DFT results

GaAlWO6 (space group P-31c) by r²SCAN+D3(BJ) -> conduction-band effective mass 1.17 mₑ
Na4KI5 (space group #166) by DFT-LDA -> conduction-band effective mass 0.26 mₑ
MgAg2I4 (space group #111) by GFN1-xTB (tight binding) (remark: doubtful) -> conduction-band effective mass 0.43 mₑ
HgCaBr2 (space group #166) by WC -> conduction-band effective mass 0.86 mₑ
Zn4SnGe3N8 (space group P1) by DFT (PBEsol) -> conduction-band effective mass 0.15 mₑ
Ba3La4Se9 (space group R3) by AM05 -> conduction-band effective mass 1.04 mₑ
Pb3SnTe4 (space group C2/m) by HISS (remark: doubtful) -> conduction-band effective mass 0.14 mₑ
RuLaSrBaO6 (space group #146) by DFT (PBEsol) (remark: not the ground state; doubtful: the gap is so narrow that the bands may be inverted) -> conduction-band effective mass 0.81 mₑ
SnCdRbKCl6 (space group #146) by DFT (PBEsol) -> conduction-band effective mass 0.41 mₑ
Ba2C3 (space group #58) by PBEsol+D3(BJ) -> conduction-band effective mass 0.92 mₑ
NbCu2TlS4 (space group #40) by r2SCAN meta-GGA (remark: doubtful) -> conduction-band effective mass 0.98 mₑ
HgCd2MgS4 (space group #6) by MS-PBEl -> conduction-band effective mass 0.18 mₑ
Hf2ZrS2Se4 (space group #164) by rVV10 -> conduction-band effective mass 0.48 mₑ
Al2TaNbO8 (space group Immm) by AM05 -> conduction-band effective mass 0.87 mₑ
CaSrO4 (space group #5) by rSCAN -> conduction-band effective mass 1.18 mₑ
NaPSe2 (space group #160) by r2SCAN meta-GGA -> conduction-band effective mass 0.17 mₑ